Q: What does r²SCAN give for BiCaTlO4 (Imma, no. 74)?
A: The Ca–O nearest-neighbor distance is 2.25 Å, the Tl–O nearest-neighbor distance is 2.30 Å and the Bi–O nearest-neighbor distance is 2.38 Å.

Task: estimate the r²SCAN result for PuLi7O6 (R3, no. 146).
Answer: Li–O nearest-neighbor distance 1.86 Å and Pu–O nearest-neighbor distance 2.12 Å